* tetragonal SeI2 (space group P4_2/mnm): TASK hole eff. mass (directional harmonic avg.) 1.432 m_0
* orthorhombic TiPbO3 (space group Amm2), using the BaTiO3 cell parameters: GGA-PBEsol hole eff. mass (directional harmonic avg.) 0.494 m_0
* rhombohedral Na5F3Cl2 (space group R-3m), at a pressure of 3 GPa: r²SCAN hole eff. mass (directional harmonic avg.) 1.179 m_0
* trigonal AlSc5N6 (space group P31m): RPBE hole eff. mass (directional harmonic avg.) 0.388 m_0